With r2SCAN meta-GGA, we obtain for the 180° DW on (100) in o-HfO<sub>2</sub> (Pca21) (tetragonal motif and polar-layer registry both preserved, strains ε<sub>aa</sub> = +1.5% and ε<sub>bb</sub> = 0% transverse to the polarization) (remark: not checked against measurements) a wall energy of 241.4 mJ/m², a barrier for the whole wall to move one step (with oxygen staying in its cation tetrahedron) of 121.9 mJ/m² and a change in polarization across the wall (with oxygen staying in its cation tetrahedron) of 97.2 μC/cm².
With DFT (PBEsol), we obtain for the 180° DW on (010) in o-ZrO<sub>2</sub> (Pca21) (with the tetragonal pattern reversed and the polar layers shifted by half a cell, strained across the polar axis by +1.5% along a and 0% along b) (remark: not checked against measurements) a wall energy of 156.4 mJ/m², a barrier for the whole wall to move one step (with oxygen staying in its cation tetrahedron) of 492.7 mJ/m² and a change in polarization across the wall (with oxygen staying in its cation tetrahedron) of 103.1 μC/cm².